Task: estimate the r²SCAN result for Al1 B2 Li3 O6 [P-1] (at 600 K).
Answer: frequency below which heat is carried (50%) 76 cm-1 and frequency below which heat is carried (90%) 393 cm-1

Task: estimate the r²SCAN result for B1 Ba1 Bi1 O4 [Pnma] (at 300 K).
Answer: frequency below which heat is carried (50%) 42 cm-1 and frequency below which heat is carried (90%) 169 cm-1

Task: estimate the r²SCAN+rVV10 result for Hf1 Se6 Zr2 [P-3m1] (at 600 K).
Answer: frequency below which heat is carried (50%) 48 cm-1 and frequency below which heat is carried (90%) 117 cm-1

Q: What does r²SCAN give for NdPO4 [P21/c] (at 600 K)?
A: The frequency below which heat is carried (50%) is 64 cm-1 and the frequency below which heat is carried (90%) is 305 cm-1.

Q: What does r²SCAN give for Gd4 O12 Zr3 [P-1] (at 300 K)?
A: The frequency below which heat is carried (50%) is 55 cm-1 and the frequency below which heat is carried (90%) is 146 cm-1.

Task: estimate the r²SCAN result for SrVTeO6 [P312] (at 300 K).
Answer: frequency below which heat is carried (50%) 66 cm-1 and frequency below which heat is carried (90%) 185 cm-1

Q: What does r²SCAN give for Ba1 Mg3 N4 Ti1 [Cm] (at 600 K)?
A: The frequency below which heat is carried (50%) is 77 cm-1 and the frequency below which heat is carried (90%) is 335 cm-1.

Task: estimate the r²SCAN+rVV10 result for Rb2 S5 Si2 [C2/c] (at 300 K).
Answer: frequency below which heat is carried (50%) 24 cm-1 and frequency below which heat is carried (90%) 68 cm-1